BEEF-vdW run on cubic MnNi3S4 (P-43m) finished: formation energy per atom = -0.53 eV/atom
PBEsol run on orthorhombic BaSrCa2Zn2Te6 (Amm2) finished: relative permittivity ε_r (electronic contribution, averaged over directions) = 7.695, directionally averaged long-wavelength refractive index = 2.774
HSE06 run on TiWS2Te2 (P-6m2), -1% uniaxial strain along [11-20] finished: calculated bandgap = 0.00 eV
PET-MAD-S 1.6 (machine-learned potential) run on rhombohedral PbGe3 (R3m) (remark: without LO-TO splitting) finished: highest phonon wavenumber at q = 0 (without LO–TO splitting) = 264 1/cm